DFT results

Calculations on a Hf–S defect pair (HfAl–SN) in aluminium nitride (AlN) (charge +1, spin 1/2, about Cs symmetry, nucleus: N with 4 Al at 1.96 to 1.98 Å and 1 Hf at 2.40 Å, 2.4 Å from the atom with the most spin) with HSE yield an isotropic part of the nitrogen-14 hyperfine tensor of -1.19 MHz, a ¹⁴N anisotropic hyperfine constant b (A∥ = a + 2b) of 1.05 MHz, a ¹⁴N nuclear quadrupole coupling constant of 0.47 MHz, an EFG asymmetry parameter η of 0.73, a net unpaired spin inside the atomic Voronoi polyhedron of 0.030 electrons and a spin-up minus spin-down p occupation in the atom's PAW sphere of 0.004 electrons.
With r²SCAN on HSE06 geometries, we obtain for an In–vacancy defect pair (InGa–VGa) in gallium mononitride (GaN) (charge -1, spin 1, about Cs symmetry, nucleus: N with 3 Ga at 1.92 to 1.93 Å, with the most spin, mean of 2 alike) (remark: in a test radical the isotropic part was over 25% off the all-electron value) an isotropic part of the nitrogen-14 hyperfine tensor of 30.1 MHz and a ¹⁴N anisotropic hyperfine constant b (A∥ = a + 2b) of 18.0 MHz.
With PBEsol on HSE06 geometries, we obtain for an Al–B defect pair (AlB–BN) in h-boron nitride in P63/mmc (at the measured lattice, charge +3, spin 1/2, about Cs symmetry, nucleus: N with 3 B at 1.52 Å and 1 Al at 1.98 Å, 4.0 Å from the atom with the most spin) an isotropic part of the nitrogen-14 hyperfine tensor of 11.3 MHz, a ¹⁴N anisotropic hyperfine constant b (A∥ = a + 2b) of 1.11 MHz, a ¹⁴N nuclear quadrupole coupling constant of 0.54 MHz and a net unpaired spin inside the atomic Voronoi polyhedron of 0.021 electrons.
With DD-PBE0 on HSE06 geometries, we obtain for a C–Ti defect pair (CSi–TiSi) in β-trisilicon tetranitride in P63/m (charge -3, spin 1/2, about C1 symmetry, nucleus: N with 2 Si at 1.67 Å and 1 Ti at 2.04 Å, 2.04 Å from the atom with the most spin) an isotropic part of the nitrogen-14 hyperfine tensor of -4.38 MHz, a ¹⁴N anisotropic hyperfine constant b (A∥ = a + 2b) of -0.53 MHz, a ¹⁴N nuclear quadrupole coupling constant of 1.21 MHz and a net unpaired spin inside the atomic Voronoi polyhedron of 0.014 electrons.
With r²SCAN on HSE06 geometries, we obtain for Co on Si's site in Si2N2O in Cmc21 (charge -1, spin 2, about C1 symmetry, nucleus: N with 2 Si at 1.68 Å and 1 Co at 1.88 Å, 1.88 Å from the atom with the most spin, mean of 2 alike) (remark: in a test radical the isotropic part was over 25% off the all-electron value) an isotropic part of the nitrogen-14 hyperfine tensor of 9.25 MHz and a ¹⁴N anisotropic hyperfine constant b (A∥ = a + 2b) of -1.34 MHz.